Calculated properties

| Formula | Symmetry | Functional | Remark | Result | lab value |
|---|---|---|---|---|---|
| alpha-Fe2O3 | R-3c, #167 | revTPSS | in its own antiferromagnetic order | net magnetic moment 0.00 μB per atom | saturation moment per atom 0.002 μB (α (hematite), in a saturating field, along perpendicular to [111], weak ferromagnetic moment of canted antiferromagnet) |
| diamond-cubic Ge | - | optB88-vdW | - | lattice constant a 5.750 Å | a = 5.66 Å (298 K) |
| CdCl2 | R-3m | B3LYP | it relaxed far from the starting structure | formation energy -1.25 eV per atom | formation enthalpy -392 kJ/mol (trigonal) |
| C15 Co2Zr | - | RPBE | - | net magnetic moment 0.38 μB per atom | - |